Calculated properties

At the RPBE//rev-vdW-DF2 level, the reaction Ti(cyclo[CCHCHCHCH])(Cp)* → Ti(Cp)* + cyclo[CCHCHCHCH]* on N/Ti-terminated TiN(100) shows an activation barrier from the adsorbed reactant of 1.87 eV.

According to RPBE//rev-vdW-DF2, the reaction Ir(EtCp)(cod)* → Ir(cod)* + (EtCp)* on Ir(111) precovered with 5.6 CO per nm² (1.61 nm² cell, cod: 1,5-cyclooctadiene) (remark: the barrier may be too high, as the path starts above the reactants' lowest state; DFT didn't follow the whole path; the reactant is unbound in this method, so this means little) has an activation barrier from the adsorbed reactant of 1.87 eV.

At the RPBE//rev-vdW-DF2 level, the loss of one Cl atom from adsorbed Ti(CH3)Cl3 to the Si/Ti-terminated Ti5Si3(0001) surface, leaving Ti(CH3)Cl2* and Cl* (remark: the program warned about an electronic state; it probably has a faster way to split) shows an activation barrier from the adsorbed reactant of 0.17 eV and an energy of the transition state relative to the gas-phase reactant of -1.22 eV.

According to r2SCAN+rVV10//rev-vdW-DF2, the dissociation of adsorbed AlCl3 into adsorbed AlCl2 and Cl on Al/Rh-terminated RhAl(110) with 11.9 preadsorbed F atoms per nm² (1.01 nm² cell) (remark: the same calculation in rev-vdW-DF2 missed its lab check on clean surfaces' barriers; the surface itself rearranges; the layer rearranges into a lower form than its reference; an adsorbed state may be short-lived; it may split as it lands; counts from the reactant's rearranged layer; may include a further rebuilding of the surface) has an activation barrier from the adsorbed reactant of 0.05 eV.

According to r2SCAN+rVV10//rev-vdW-DF2, the surface reaction MoO2F2_ads → MoOF2_ads + O_ads on Mo(110) with 10.7 × 10¹⁴ cm⁻² of preadsorbed F (1.12 nm² cell) (remark: the same calculation in rev-vdW-DF2 missed its lab check on clean surfaces' barriers; the layer rearranges into a higher form than its reference, and a lower one may exist; the layer has a lower arrangement that the search missed; only an estimate, as no saddle converged) has an activation barrier from the adsorbed reactant of 0.24 eV.

At the rev-vdW-DF2 level, the surface reaction Al(C2H5)3(a) → Al(C2H5)2(a) + C2H5(a) on Al-terminated Al3Ta(110) with Br preadsorbed at 5.7 atoms nm⁻² (1.4 nm² cell) (remark: this method missed its lab check on clean surfaces' barriers; an adsorbed state may be short-lived; the barrier may be far too high, as the path may not begin at the reactant's lowest pose; the layer rearranges into a higher form than its reference, and a lower one may exist; only an estimate, as no saddle converged) shows an activation barrier from the adsorbed reactant of 0.45 eV.

According to r2SCAN+rVV10//rev-vdW-DF2, the reaction Ni(CH3N(CH3)CH2C(CH3)O)(dmap)* → Ni(dmap)* + CH3N(CH3)CH2C(CH3)O* on Al-terminated NiAl(100) (dmap: 1-dimethylamino-2-propoxide) (remark: the same calculation in rev-vdW-DF2 missed its lab check; close to its periodic image, so may depend on the cell's size; an earlier saddle may be higher) has an activation barrier from the adsorbed reactant of 0.61 eV.

According to rev-vdW-DF2, the loss of one H atom from adsorbed Hf(NH3)Cl3 to the Hf/N-terminated HfN(100) surface, leaving Hf(NH2)Cl3* and H* (remark: this method missed its lab check; the barrier may be too low, as DFT didn't follow the whole path) has an activation barrier from the adsorbed reactant of 0.25 eV.